wurtzite AlN (space group P6<sub>3</sub>mc), P incorporated on the Al sublattice (P<sub>Al</sub>), charge +1, spin 1/2, about Cs symmetry, nucleus: Al with 4 N at 1.87 to 1.93 Å, 3.18 Å from the atom with the most spin / DD-PBE0 on HSE06 geometries (remark: this charge is never the stable one) / ²⁷Al quadrupolar coupling constant: 4.29 MHz / integrated spin magnetization in the atom's Voronoi volume: 0.026 electrons